First-principles data

When Re3Ir (space group Pm-3m, #221) ((001)-plane biaxial strain: +1%) is calculated with MN12-L, the density of states within about 0.2 eV of the Fermi level is 0.708 states/eV per atom and the mean Fermi velocity is 5.659 10⁵ m/s.
When Na2H16SO12 (space group P-1, #2) (ε_biax = +2.25% in the (001) plane, all other strains zero) is calculated with r²SCAN+D3(BJ) (remark: doubtful: the cell isn't fully relaxed), the energy relative to the unstrained cell is 1.728 meV/atom and the mean in-plane stress, positive in tension is 1.426 GPa.
We ran PET-MAD-S 1.6 (machine-learned potential) on Hf2Zr2N3 (space group R3m, #160) (uniaxially strained by +1.6% along [0001]) and found that its volume is 13.7 Å³ per atom.
We ran PBEsol on ZrNiSi3 (space group Cmmm) (at 6 GPa) and found that its theoretical band gap is 0.00 eV.